HSE gives a V_N–H complex near the Si3N4/polar GaN interface (1.4 Å deep in GaN, interface 1, Ga-face (0001) GaN/Si3N4) (remark: one site in one model; shallow levels aren't counted; the passivant doesn't stay bonded at the defect; the defect moves or rebonds away from this site; a charge that is stable in HSE06 wasn't tried in r2SCAN; its depth differs with its charge) a stable defect charge at EF − EV = 0, with EV that of GaN of 4 e and a favored charge state under n-type-limit conditions, EF = EC of GaN of 0.00 e.
r²SCAN predicts that interstitial H near the interface of SiO2 on GaN(1-100) (3.5 Å into the amorphous SiO2 from interface 2, bonded to 1 O at charge +1, bonded to 1 Si at charge -1) (remark: one site in one model; shallow levels aren't counted; its depth differs with its charge) has a stable defect charge at EF − EV = 0, with EV that of GaN of 1 e and a favored charge state under n-type-limit conditions, EF = EC of GaN of -1 e.
HISS predicts that F on N's site with added H near the interface of Al2O3 on GaN(0001) (0.4 Å deep in GaN, interface 1, Ga-face (0001) GaN/Al2O3) (remark: one site in one model; shallow levels aren't counted; includes a wider rearrangement of the stack) has a stable defect charge at EF − EV = 0, with EV that of GaN of 3 e and a favored charge state under n-type-limit conditions, EF = EC of GaN of -1 e.